Task: estimate the a mean-field microkinetic model on optB88-vdW//rev-vdW-DF2 (worse than guessing on published processes) result for the thermal ALD cycle ScBr3 → purge → Al(CH3)3 → purge → H2 → purge for Al3Sc on the Al/Sc-terminated (111) surface of Al3Sc (doses: 10 Pa for 2 s then 100 Pa for 10 s then 100 Pa for 10 s, with 5 s purges) (remark: this model missed its lab check; saturation is unsure, as dense layers rebuild the surface; no growth of Al3Sc, with solid C favoured; that may be false, as this functional puts deposition too far uphill; not yet steady).
Answer: net Al growth per cycle at 200 °C 0.00 atoms/nm² and net Sc growth per cycle at 200 °C 0.00 atoms/nm²